Computed values

bare silicon (001) surface with a 2×1 reconstruction, band of the Ge-P stretch of PH2 bonded to Ge (one mode per cell) at the reacting site after the step PH3(g) → PH2* + H* (at the two atoms of one dimer (bare Ge and bare Ge)), supercell cross-section 2.4 nm²
functional: r²SCAN+rVV10
remark: the product may have lower forms
harmonic frequency: 345 1/cm
harmonic wavenumber after deuteration (H → D): 336 1/cm

amorphous SiO2 with 4.1 OH per nm², band of the Si-Cl stretch of Cl bonded to Si (mixed with the skeletal bend at SiH bonded to Cl and two O; one mode per cell) at the reacting site after the step O-SiHCl2* + H2O → O-SiHCl(OH)* + HCl (earlier: SiHCl3 binds at O-H and loses Cl as HCl), 1.5 nm² cell
functional: r²SCAN+rVV10
remark: such values missed their lab check in r2SCAN+rVV10; one small patch, and a learned potential made the glass; the product may have lower forms; less sure, as it couples to atoms that were held
harmonic frequency: 520 1/cm
harmonic wavenumber after deuteration (H → D): 504 1/cm

monoclinic HfO2, carbon replacing oxygen adjacent to lutetium replacing hafnium, charge 0, at a 3-fold site of O, C1 symmetry, local vibrational mode: the only one
functional: PBEsol at r²SCAN's lattice
remark: its lab check passed, but had no case like this
harmonic vibrational frequency: 897 1/cm